DFT results

- decomposition of surface-bound BHOC(CH3)(CHC(CH3)(O)) to adsorbed acetylacetonate and adsorbed BH on ruthenium (10-11), acac: acetylacetonate: optB88-vdW//rev-vdW-DF2 (remark: the same calculation in rev-vdW-DF2 missed its lab check; a lower path, on which other bonds change too, may exist; the barrier may be too low, as DFT didn't follow the whole path) activation barrier relative to the adsorbed reactant 1.06 eV
- reaction Mo(CH2CHCH2)Cp(CO)2* → Mo(CH2CCH2)Cp(CO)2* + H* on Mo(321): RPBE//rev-vdW-DF2 (remark: the barrier may be too low, as DFT didn't follow the whole path; the barrier may be far too high, as the path may not begin at the reactant's lowest pose) activation barrier relative to the adsorbed reactant 0.04 eV, ETS relative to the gas-phase reactant -2.31 eV